{"formula": "Cu3Ga3SiSe8", "sg": "P-4", "xc": "HSE06", "computed direct band gap [eV]": 1.992}
{"formula": "PdAu4Sn", "sg": "C2/m", "xc": "LDA", "computed bandgap energy [eV]": 0.00}
{"formula": "Cd3PbS3Te", "sg": "P3m1", "xc": "optB88-vdW", "electron effective mass m* [m_e]": 0.19}
{"formula": "Cu2GeS2Te", "sg": "Imm2", "case": "uniaxial strain ∥ [010]: -2%", "xc": "SevenNet-l3i5 (machine-learned potential)", "ΔE vs. the undeformed cell [meV atom⁻¹]": 1.742, "uniaxial stress (+ tensile, − compressive) [GPa]": -1.302}
{"formula": "strontium palladium oxide SrPdO3", "sg": "C2/m", "case": "+2% biaxial (010) strain at constant perpendicular cell length", "xc": "r2SCAN", "computed bandgap energy [eV]": 1.65}
{"formula": "InBSb2", "sg": "P-4m2", "xc": "PBEsol", "remark": "doubtful", "electron-phonon resistivity at 300 K [μΩ cm]": 92.2}
{"formula": "barium lanthanum niobium oxide Ba2LaNbO6", "sg": "C2/m", "xc": "AM05", "remark": "without LO-TO splitting", "highest optical phonon frequency at Γ [cm^-1]": 756}
{"formula": "lanthanum manganese zinc nitride La6MnZnN2", "sg": "I4/mmm", "case": "+2.4% biaxial (110) strain at constant perpendicular cell length", "xc": "r2SCAN", "remark": "doubtful; without LO-TO splitting", "highest optical phonon frequency at Γ [cm^-1]": 315}
{"formula": "MgCdTe2", "sg": "P-4m2", "case": "at 1.5 GPa", "xc": "HSE06", "atomic volume [Å3/atom]": 33.3}
{"formula": "CuIn2AsSe2", "sg": "I-4m2", "case": "biaxial ε∥ = -1.5%, (001) plane", "xc": "r2SCAN", "atomic volume [Å3/atom]": 25.6}
{"formula": "NaIn3P2Te2", "sg": "P-4m2", "case": "with the lattice vectors of AgIn3P2Te2", "xc": "PET-MAD-S 1.6 (machine-learned potential)", "softest optical mode frequency at q = 0 (negative if unstable) [cm^-1]": 17.45}
{"formula": "strontium zincate", "sg": "Pnma", "xc": "PET-MAD-S 1.6+D3(BJ) (machine-learned potential)", "softest optical mode frequency at q = 0 (negative if unstable) [cm^-1]": 40.24}